Simulation summary

When the (110) surface of MgRuCoGe (space group F-43m) (6.3 Å film) is calculated with r2SCAN+rVV10 (remark: doubtful: the cells may be in different spin or electronic states, so their differences needn't come from the stated change), the work function is 4.2 eV. When the (10-11) surface of TaW2Mo2 (space group R-3m) (11.2 Å film) is calculated with HISS, the work function is 3.6 eV. When a (010)-oriented slab of AuSn4 (about 12 Å thick) is calculated with HISS, the work function is 4.2 eV. We ran r2SCAN meta-GGA on a (001) film of CoNi2Al2 (about 7 Å thick (on the ordered crystal's own axes), with Pt for the outermost Ni) and found that its work function is 5.4 eV. We ran r2SCAN meta-GGA on a (10-10)-oriented CoAuCuSn3 surface (space group P-3m1) (10.6 Å film) and found that its work function is 4.4 eV. When a (11-20)-oriented AgCu3Ni2Sn2 surface (space group R-3m) (6.4 Å film) is calculated with r2SCAN meta-GGA, the work function is 4.6 eV. When the (110) surface of MgTiZn2 (space group Fm-3m) (4.5 Å film) is calculated with DFT (PBEsol), the work function is 3.8 eV. We ran TASK on a free-standing 2D crystal of PoSbBr (space group P3m1) (4 layers) (remark: doubtful) and found that its work function is 6.6 eV. When a (11-20)-oriented ZrNb3C3 surface (space group R3m) (6.3 Å film) is calculated with r2SCAN+SOC, the work function is 3.4 eV. We ran r2SCAN meta-GGA on a (101)-oriented Ag7Cu3 surface (space group P4/mmm) (8.5 Å film) and found that its work function is 4.2 eV. We ran v2-sregTM on a (110)-oriented TiIrO4 surface (space group I41md) (6.9 Å film) and found that its work function is 6.5 eV. When the (10-10) surface of CoAl3 (space group P-3m1) (14.6 Å film) is calculated with r2SCAN meta-GGA, the work function is 4.0 eV. When a (11-20)-oriented Mg2CuAl surface (space group P63/mmc) (10.9 Å film) is calculated with HSE06 hybrid DFT, the work function is 4.1 eV. We ran r2SCAN meta-GGA on the (010) surface of TaCo6Al5 (space group Cmmm) (12.2 Å film) (remark: doubtful) and found that its work function is 4.8 eV. We ran r2SCAN+D3(BJ) on the (10-10) surface of IrCu3 (space group P63/mmc) (13.4 Å film) and found that its work function is 5.1 eV. When a (010)-oriented Ba2Au6AgZn surface (space group C2/m) (6.9 Å film) is calculated with DFT-LDA, the work function is 4.1 eV. We ran r2SCAN meta-GGA on a (100)-oriented YNiSiN surface (space group P4/nmm) (7.2 Å film) and found that its work function is 3.6 eV. When a (100)-oriented slab of ThPd2Ge2 (about 8 Å thick) is calculated with SG4, the work function is 4.1 eV. We ran vdW-DF-cx on a (110)-oriented CaZnSn surface (space group F-43m) (11.7 Å film) and found that its work function is 3.7 eV. When a (100)-oriented slab of Tc2P3 (about 10 Å thick, with Sb for the outermost P) is calculated with HSE12, the work function is 4.7 eV. We ran BEEF-vdW on the (110) surface of Zr5RhZn4 (space group P4/mmm) (9.4 Å film) and found that its work function is 4.2 eV. When a (101)-oriented slab of Fe2Co2Pd (about 11 Å thick (on the ordered crystal's own axes), with Mn for the outermost Co) is calculated with r2SCAN meta-GGA, the work function is 3.9 eV. When a (100)-oriented Ta2Co surface (space group I4/mcm) (6.1 Å film) is calculated with SG4, the work function is 3.5 eV. When the (11-20) surface of Nb2GaC (space group R-3m) (9.4 Å film) is calculated with rev-vdW-DF2, the work function is 3.8 eV. We ran DFT (PBEsol) on the (11-20) surface of Ti2AlC (space group R3m) (7.6 Å film) and found that its work function is 3.2 eV. We ran HSE06 hybrid DFT on a (10-10)-oriented Sc3RhAl3Si2 surface (space group P-62m) (22.8 Å film) and found that its work function is 3.5 eV. We ran HLE17 on a sheet of HfTaV2S8 (space group P2/m) (1 layer) and found that its work function is 7.5 eV. We ran DFT-LDA on the (111) surface of K2IrBr6 (space group Fm-3m) (17.6 Å film) and found that its work function is 6.0 eV. When a (001)-oriented NaRhF6 surface (space group Fm-3m) (12.5 Å film) is calculated with r2SCAN+rVV10 (remark: doubtful: the run may have ended in a false, metastable or unconverged electronic or spin state), the work function is 7.9 eV. We ran vdW-DF3-opt1 on a (010)-oriented VCr5 surface (space group Cmmm) (12.0 Å film) and found that its work function is 5.0 eV. When the (100) surface of Sc4Bi2O (space group I4/mmm) (8.6 Å film) is calculated with DFT-LDA, the work function is 3.7 eV. We ran AM05 on a (101)-oriented Sr6Sb3O2 surface (space group I4/mmm) (9.7 Å film) (remark: doubtful) and found that its work function is 2.5 eV.